Simulation summary

| Crystal | Symmetry | Functional | ΔH_mix relative to LiBaB₃S₆ (Cc) and LiSrB₃S₆ (Cc) [meV atom⁻¹] |
|---|---|---|---|
| Li2BaSrB6S12 | P1 | PBE | 0.244 |